{"formula": "Sr2Mg15Ag2", "sg": "R-3m", "xc": "r²SCAN", "color coordinate L*": 91, "a*": 0.00, "yellowness (b*)": 0.00, "chroma in the CIE L*a*b* colour space": 0.00}
{"formula": "Al5Cu5Ca2", "sg": "#47", "xc": "r²SCAN", "color coordinate L*": 80, "a*": -2, "yellowness (b*)": 0.00, "chroma in the CIE L*a*b* colour space": 2}
{"formula": "ordered Mg7In0.5Ga0.5", "sg": "#123", "xc": "r²SCAN", "color coordinate L*": 95, "a*": 0.00, "yellowness (b*)": 0.00, "chroma in the CIE L*a*b* colour space": 0.00}
{"formula": "Ga3NiLa4", "sg": "#25", "xc": "r²SCAN", "color coordinate L*": 80, "a*": -2, "yellowness (b*)": 2, "chroma in the CIE L*a*b* colour space": 3}
{"formula": "PtCa3Ba", "sg": "#31", "xc": "r2SCAN+rVV10", "color coordinate L*": 82, "a*": -1, "yellowness (b*)": 9, "chroma in the CIE L*a*b* colour space": 9}
{"formula": "Ru3Tc", "sg": "#194", "xc": "r²SCAN", "color coordinate L*": 86, "a*": -2, "yellowness (b*)": -3, "chroma in the CIE L*a*b* colour space": 3}
{"formula": "Ni6Y12P", "sg": "#204", "xc": "r²SCAN", "color coordinate L*": 75, "a*": 1, "yellowness (b*)": -3, "chroma in the CIE L*a*b* colour space": 3}
{"formula": "Mg5AlSn4", "sg": "P4/mmm", "xc": "r²SCAN", "color coordinate L*": 90, "a*": -1, "yellowness (b*)": -2, "chroma in the CIE L*a*b* colour space": 3}
{"formula": "In6MgLa", "sg": "#123", "xc": "r²SCAN", "color coordinate L*": 92, "a*": -2, "yellowness (b*)": 5, "chroma in the CIE L*a*b* colour space": 5}
{"formula": "InAg2BaGe", "sg": "#44", "xc": "r²SCAN", "color coordinate L*": 77, "a*": -6, "yellowness (b*)": -2, "chroma in the CIE L*a*b* colour space": 6}
{"formula": "SnRh3", "sg": "#139", "xc": "r²SCAN", "color coordinate L*": 85, "a*": 0.00, "yellowness (b*)": 2, "chroma in the CIE L*a*b* colour space": 2}
{"formula": "Ga3InCa", "sg": "#31", "xc": "r²SCAN", "color coordinate L*": 86, "a*": -2, "yellowness (b*)": 2, "chroma in the CIE L*a*b* colour space": 3}
{"formula": "Ag2Pd4Ba3", "sg": "#12", "xc": "r²SCAN", "color coordinate L*": 70, "a*": 0.00, "yellowness (b*)": 0.00, "chroma in the CIE L*a*b* colour space": 0.00}
{"formula": "SrRhO3", "sg": "Cmcm", "xc": "r²SCAN", "color coordinate L*": 60, "a*": 1, "yellowness (b*)": -2, "chroma in the CIE L*a*b* colour space": 2}
{"formula": "AuNb2Ti", "sg": "#123", "xc": "r²SCAN", "color coordinate L*": 83, "a*": 1, "yellowness (b*)": 4, "chroma in the CIE L*a*b* colour space": 4}
{"formula": "HfPdCu2", "sg": "Pmmn", "xc": "r²SCAN", "color coordinate L*": 75, "a*": 0.00, "yellowness (b*)": 0.00, "chroma in the CIE L*a*b* colour space": 1}
{"formula": "EuAcPd4", "sg": "F-43m", "xc": "r²SCAN", "color coordinate L*": 79, "a*": 1, "yellowness (b*)": 8, "chroma in the CIE L*a*b* colour space": 8}
{"formula": "Na2RhP2", "sg": "P4/mbm", "xc": "r²SCAN", "color coordinate L*": 61, "a*": -1, "yellowness (b*)": 0.00, "chroma in the CIE L*a*b* colour space": 1}
{"formula": "InAgYLa", "sg": "#216", "xc": "r²SCAN", "color coordinate L*": 76, "a*": 2, "yellowness (b*)": -4, "chroma in the CIE L*a*b* colour space": 4}
{"formula": "Ag2Mg4Ca", "sg": "#136", "xc": "r²SCAN", "color coordinate L*": 91, "a*": 0.00, "yellowness (b*)": 0.00, "chroma in the CIE L*a*b* colour space": 0.00}
{"formula": "Pt3Rh2Ru4", "sg": "#12", "xc": "r²SCAN", "color coordinate L*": 91, "a*": 0.00, "yellowness (b*)": 1, "chroma in the CIE L*a*b* colour space": 1}
{"formula": "Er6Zn23Ge", "sg": "Fm-3m", "xc": "r²SCAN", "color coordinate L*": 81, "a*": 0.00, "yellowness (b*)": 4, "chroma in the CIE L*a*b* colour space": 4}
{"formula": "RuMnCrGe", "sg": "#216", "xc": "r²SCAN", "color coordinate L*": 75, "a*": -1, "yellowness (b*)": 3, "chroma in the CIE L*a*b* colour space": 3}
{"formula": "La2Ag6Zn3", "sg": "P-62m", "xc": "r²SCAN", "color coordinate L*": 83, "a*": 2, "yellowness (b*)": 6, "chroma in the CIE L*a*b* colour space": 6}
{"formula": "PdNiCaSi2", "sg": "#119", "xc": "r²SCAN", "color coordinate L*": 74, "a*": 6, "yellowness (b*)": 7, "chroma in the CIE L*a*b* colour space": 9}
{"formula": "MoZrHf2", "sg": "#123", "xc": "r²SCAN", "color coordinate L*": 76, "a*": 3, "yellowness (b*)": 6, "chroma in the CIE L*a*b* colour space": 7}
{"formula": "GaPt4Sb", "sg": "#123", "xc": "r²SCAN", "color coordinate L*": 82, "a*": -2, "yellowness (b*)": 5, "chroma in the CIE L*a*b* colour space": 5}
{"formula": "Ca2AgAu2", "sg": "P4/mbm", "xc": "r²SCAN", "color coordinate L*": 86, "a*": -4, "yellowness (b*)": 11, "chroma in the CIE L*a*b* colour space": 12}
{"formula": "Ag2NiMg5", "sg": "#55", "xc": "r²SCAN", "color coordinate L*": 90, "a*": 0.00, "yellowness (b*)": 2, "chroma in the CIE L*a*b* colour space": 2}
{"formula": "Sn4Sb2P", "sg": "R-3m", "xc": "r2SCAN+rVV10", "color coordinate L*": 91, "a*": -1, "yellowness (b*)": -1, "chroma in the CIE L*a*b* colour space": 1}
{"formula": "Zn9Ag2Sc", "sg": "#166", "xc": "r²SCAN", "color coordinate L*": 81, "a*": 2, "yellowness (b*)": -5, "chroma in the CIE L*a*b* colour space": 5}
{"formula": "CuRhZr4", "sg": "#123", "xc": "r²SCAN", "color coordinate L*": 82, "a*": -1, "yellowness (b*)": 3, "chroma in the CIE L*a*b* colour space": 3}